compound	space group	case	method	result	observed
rhombohedral Al$_{2}$Co$_{3}$Mo$_{3}$	R32	pressure: 8 GPa	DFT-HSE06	density of states within about 0.2 eV of the Fermi level 0.607 states/eV per atom	-
orthorhombic Cu$_{3}$BaO$_{4}$	Cmmm	+3% biaxial strain parallel to (010)	PBEsol+D3(BJ)	density of states within about 0.2 eV of the Fermi level 0.345 states/eV per atom; spin polarisation near the Fermi level -0.16 %; largest spin moment on one atom 0.199 μB	-
rhombohedral V$_{2}$CAl	R-3m	-	DFT-PBEsol	density of states within about 0.2 eV of the Fermi level 0.814 states/eV per atom; mean Fermi velocity 2.501 10⁵ m/s; shear modulus (Hill average) 75.73 GPa; Young's modulus (Hill average) 198.5 GPa; elastic constant C11 343.0 GPa; elastic constant C12 84.77 GPa	V2CAl (P63/mmc): shear modulus = 116 GPa, Young's modulus = 235 GPa
tetragonal LuAsTe	P4/nmm	-	AM05	density of states within about 0.2 eV of the Fermi level 0.356 states/eV per atom	-